When the reaction O-H* + Hf(NMe2)4 → O-Hf(NMe2)3* + HNMe2 (Hf(NMe2)4 = tetrakis(dimethylamido)hafnium) at a full inhibitor layer of bis(dimethylamino)dimethylsilane (bound by SiMe2(NMe2)2 + H* → SiC4H12N* + C2H7N; 0.7 per nm²) on SiOCH model surface of methylated a-SiO2 (2.8 Si-CH3/nm², 1.4 OH/nm²) (1.45 nm² surface unit cell, gas-phase pressure of 10 Pa) is calculated with transition-state theory on r2SCAN+rVV10 (remark: not checked against measurements; from a constrained structure, not a true saddle; one patch of a glass that a learned potential made; the slab may have a lower form; the top may be a constrained point on the way into the layer; with estimated vibrations), the Arrhenius activation energy of the reaction from the adsorbed state (250 °C) is 0.56 eV, the log10 of the prefactor of the reaction from the adsorbed state in s⁻¹ (250 °C) is 9.9, the log10 of the rate constant of the reaction from the adsorbed state in s⁻¹ (250 °C) is 4.6, the log10 of the reverse rate constant in s⁻¹ (250 °C) is -1.2 and the log10 of the reaction probability per collision (250 °C) is -7.8.